compound & case & theory & remark & BE(Hf 4f7/2) relative to E_vac of the surface prior to adsorption (single-line experimental calibration) [eV] \\
\hline
aminated monoclinic HfO2(001), with 3.8 bridging NH2 and 3.8 bridging OH per nm² & Hf atom (in C8H25HfN4; bonded to 4 N, and to O and N of the surface) of reacted Hf(NMe2)4 (turned into C8H25HfN4 (with H from the slab, on N and O)), coverage 0.95 per nm² & r2SCAN ΔSCF on r2SCAN+rVV10 geometries & its lab check passed, but had no case like this; the surface is metastable, as it has a lower form; its calibration, in a metal, may not carry over; other products may be lower; less sure for a transition metal in a compound & 20.01 \\